Computed values

Within PBE0-D3(BJ)//ωB97X-D3(BJ), gaseous Ti(NMe2)2⁻ (doublet, anion of: bis(dimethylamido)titanium) is found to have an electronic energy of the quartet relative to the doublet of 0.24 eV. Within PBE0-D3(BJ)//ωB97X-D3(BJ), gaseous Mo(C4H6)(CO)⁻ (doublet, anion of: (butadiene)(carbonyl)molybdenum) (remark: a ground state's spin is unsure) is found to have an electronic energy of the quartet relative to the doublet of 0.11 eV.